Crystal, Symmetry, System, Theory, Remark, Result, experiment
NbMoN2, Pmm2, on the lattice of WMoN2, PBE, -, avg. NN distance rNN 2.195 Å; average distance from the Nb site to its 6 nearest neighbors 2.200 Å, -
AlIn5P6, "P-4m2, tetragonal", at 6 GPa, r2SCAN, -, electron effective mass m* 0.33 m_0, -
Pd2SnLa, "P4/mmm, tetragonal", -, PET-MAD-S 1.6 (machine-learned potential), -, stiffness matrix element C44 6.80 GPa; ν (Hill average) 0.407; polycrystalline longitudinal sound velocity 3.368 km/s; polycrystalline transverse sound velocity 1.332 km/s; Debye temperature from elastic constants 161.7 K, -
Ta2Se5, "C2/m, monoclinic", -, r2SCAN, -, average distance from the Se site to its 2 nearest neighbors 2.481 Å, -
Ga2AlNAs2, P3m1, +1.5% biaxial strain in the (0001) plane, PBEsol, -, calculated band gap Eg 0.0 eV, -
Ga4N3P, P-6m2, -, PBE+D3(BJ), -, calculated density 4.882 g/cm³; avg. NN distance rNN 2.002 Å; cell parameter a 3.468 Å; unit cell dimension c 11.49 Å; average distance from the Ga site to its 3 nearest neighbors 2.002 Å, -
ZrTiSiGe, Pmm2, -, PBE, -, D(E) averaged from about 0.2 eV below to about 0.2 eV above EF 0.436 states/eV per atom, -
AlY2BN4, "P3m1, trigonal", at 8 GPa, PBEsol, -, calculated band gap Eg 1.0 eV, -
Mg4CaBaAs4, "P2/m, monoclinic", -, PBEsol, -, calculated band gap Eg 1.0 eV, -
Al2NP, P3m1, -, PBE+D3, doubtful, atomic volume 15 A^3/atom, -
GaInO3, "R3c, rhombohedral", -, PBE+D3, -, calculated band gap Eg 1.7 eV, "GaInO3 (β-Ga2O3 type, C2/m): band gap = 3.3 eV (approximate)"
Cd2SSe, -, 2D sheet, HSE06, -, electron affinity (EA) 4.1 eV, -